Calculated properties

compound; symmetry; case; expt.; theory; result
orthorhombic cesium silver gold oxide Cs4AgAu3O4; Fmm2; cobalt incorporated on the gold sublattice (Co(Au)) (site 1 of 2), 1/9 substitution; -; DFT (r2SCAN); "a 6.204 Å; unit-cell parameter b 14.62 Å; c-axis length 14.22 Å; avg. dopant–NN distance (2 neighbors) 1.775 Å; per-atom volume change ΔV/V0 -0.609 %"
rhombohedral SnGe6Si3; R3m; -; -; DFT (r2SCAN); "a 4.022 Å; c-axis length 49.44 Å"
tetragonal Pd-Ga compound PdGa5; I4/mcm; -; a = 6.448, c = 10.003 Å (Ga5Pd type); DFT-PBEsol; "a 6.399 Å; c-axis length 9.944 Å"
molybdenum cobalt silicide MoCoSi; -; film, in (110) orientation,, thickness ≈ 8 Å, indices referred to the ordered cell; -; DFT-PBE; "a 3.922 Å; unit-cell parameter b 5.546 Å; mean nearest-neighbor separation 2.322 Å; height difference Δz between the highest and lowest atoms 6.095 Å"